Formula  Space group  Case  Theory  Result
Gd2GeSi  Amm2  +1.6% biaxial strain in the (001) plane  PET-OMat-S (machine-learned potential)  energy relative to the unstrained cell 6.253 meV/atom; mean in-plane stress, positive in tension 2.554 GPa
RuBiO3  R3c  uniaxial strain ε = +0.75% along [0001]  r2SCAN+rVV10  density of states within about 0.2 eV of the Fermi level 0.652 states/eV per atom
molybdenum monophosphide  P-6m2  -  SCAN  energy of formation -0.7 eV per atom
CoRu5NbTa  Immm  -  DFT-r2SCAN  density of states within about 0.2 eV of the Fermi level 1.058 states/eV per atom